Computed values

1. 3C-SiC, interstitial Si, 3C polytype, charge 0, C2v symmetry, atom: the defect's Si, with 3 C and 4 Si as neighbours: r2SCAN Einstein wavenumber ν̃_E in the stiffest direction with the remaining atoms held fixed 641 1/cm, single-atom vibrational frequency along the axis of intermediate stiffness with all other atoms frozen 463 1/cm, ν̃_E (softest axis, all other atoms fixed) 348 1/cm
2. HfO2 (space group Pca21), Al on Hf's site next to interstitial H, charge 0, C1 symmetry, atom: the defect's H, with 1 O and 1 Hf as neighbours: r2SCAN Einstein wavenumber ν̃_E in the stiffest direction with the remaining atoms held fixed 3358 1/cm, single-atom vibrational frequency along the axis of intermediate stiffness with all other atoms frozen 1076 1/cm, ν̃_E (softest axis, all other atoms fixed) 608 1/cm